Crystal  Space group  Functional  Result
tetragonal RuAl₃  No. 136  Boltzmann equation in the hybrid HSE06  wave-like tunneling fraction of κ_L at room temperature from the Boltzmann transport equation with HSE06 3.11 %; ratio of κ_L along the most conductive direction to that along the least conductive at room temperature (Boltzmann transport, HSE06) 1.29; LTC in the most thermally resistive direction at room temperature from the phonon Boltzmann equation at the HSE06 level 7.50 W/m-K; average phonon broadening relative to mode frequency at room temperature from the BTE with the HSE06 hybrid functional 1.20 %; average lattice thermal conductivity at room temperature (HSE06) 8.93 W/m-K
ZrNbSi  Pnma  r2SCAN  shear modulus of elasticity 93 GPa; E 233 GPa